formula, symmetry, system, theory, remark, result
monoclinic gallium(III) sulfide, No. 9, (010)-oriented surface, r2SCAN+rVV10, -, semi-local DFT electron affinity (EA) 3.87 eV; ionisation potential from a semi-local functional 6.21 eV
monoclinic Ni15InSi8O32, No. 8, -, r2SCAN+U, -, shear modulus 79 GPa; Young modulus 211 GPa
cubic Ca6MoO8, No. 225, -, r2SCAN, -, compression modulus 112 GPa
orthorhombic MgCo2Mn2O8, No. 44, -, r2SCAN+U, -, total magnetic moment per atom 0.0 μ_B/atom
tetragonal MoBe16Sn7Ge8As32, No. 81, -, HSEsol, -, ΔE_f -0.2 eV/atom
cubic zinc telluride, -, "(110)-oriented surface, atoms: as cut, against: water", "band alignment (HSE06, as a correction to r2SCAN+rVV10)", -, height of the HSE06 conduction band edge above the water reduction level at pH 7 1.22 eV; depth of the valence band edge below the water oxidation level at pH 7 with the HSE06 hybrid functional -0.02 eV; limiting margin by which the HSE06 band edges straddle the water redox potentials at pH 7 -0.02 eV
MgV4O9, P4/n, -, r2SCAN+U, -, maximum magnetic moment on an individual atom 0.71 μ_B; J_s 0.00 T; energy of the lowest non-ferromagnetic order relative to the ferromagnetic state -3 meV per magnetic atom
tetragonal Hg2CdZnS4, No. 121, (102)-oriented surface, "HSE06, as a correction to r2SCAN+rVV10", -, ionisation energy calculated with HSE06 6.37 eV; electron affinity χ calculated with HSE06 4.96 eV
Zr3NiAs2, Pnma, interstitial Se, r2SCAN, -, binding energy for single-Se insertion -0.20 eV; partial atomic volume of a single added Se atom 27.2 Å^3; change in the cell's net magnetic moment due to a single selenium interstitial 0.00 μ_B
monoclinic AuO, No. 12, -, G0W0 with spin-orbit coupling, -, calculated bandgap energy 0.7 eV
Ga, Fm-3m, -, r2SCAN, -, total magnetic moment per atom 0.0 μ_B/atom
orthorhombic Y3Si5, No. 43, (001)-oriented surface, r2SCAN, "on the first side of (001), next to Si and Y", "r2SCAN activation energy for dissociation of adsorbed NH3 1.15 eV; r2SCAN activation energy for NH3 dissociation from the gas phase 0.31 eV; energy of dissociatively adsorbed NH3 with adjacent fragments, using the r²SCAN functional -1.02 eV; TS energy for NH3 bond scission calculated with the r2SCAN meta-GGA 0.311 eV"
tetragonal HgZn3S4, No. 121, (001)-oriented surface, r2SCAN+rVV10, -, surface energy γ 0.7 J/m2
orthorhombic YAl, No. 63, -, r2SCAN, -, compression modulus 64 GPa
triclinic Hg15Cd16RhO16Se16, No. 1, -, r2SCAN, -, mass per unit volume 7.81 g/cm3; energy relative to competing phases 145 meV per atom; cohesive energy E_c 2.43 eV/atom; electronic DOS g(E_F) 0.07 per eV per atom
orthorhombic BaAg2SiS4, No. 23, -, r2SCAN, -, minimum site-exchange energy of two unlike atoms 1.35 eV